Calculated properties

compound & system & method & remark & adsorption-induced change in the spin magnetic moment of the ferromagnetic slab [μB per molecule] \\
\hline
Ni(111) (clean surface) & ordered monolayer of the phosphonic acid C12H11O3P (R-PO(OH)2 → RPO3H* + ½ H2, R = biphenyl-4-yl), 3.21 molecules per nm², 1 per cell & rev-vdW-DF2 & not checked against measurements; uncertain by about 0.2 μB & 0.3 \\
Co(0001) (clean surface) & ordered monolayer of the thiol C12H10S (R-SH → RS* + ½ H2, R = biphenyl-4-yl), 3.81 molecules per nm², 2 per cell & optB88-vdW on rev-vdW-DF2 geometries & not checked against measurements; uncertain by about 0.2 μB & -0.6 \\